Calculations on the reaction Ti(N(CH3)2)2Cl2* + Al* → Ti(N(CH3)2)2Cl* + AlCl* on Al-terminated γ-TiAl(110) with RPBE//rev-vdW-DF2 (remark: this method puts whole depositions too far uphill) yield a surface reaction energy ΔE, each adsorbate in its own cell of -0.95 eV.

Calculations on an O atom (bonded to 3 In; 2.94 Å from the defect) at an O vacancy holding two H (charge 0; as two H on metals; the missing O was bonded to 3 In and 1 Ga; nearest metals Ga at 1.9 Å, In at 2.3 Å, In at 2.4 Å, In at 2.8 Å and In at 3.6 Å) in low-density amorphous InGaZnO$_{4}$ (5.53 g/cm³) with DFT-r2SCAN (remark: not checked against measurements; a learned potential made the glass; includes a lasting rearrangement of the glass; with the core hole its sign may differ) yield an initial-state O 1s core-level shift (CLS) from the mean O binding energy in the defect-free film of -0.24 eV and an initial-state oxygen 1s core-electron binding energy minus that of the same atom without the defect of 0.16 eV.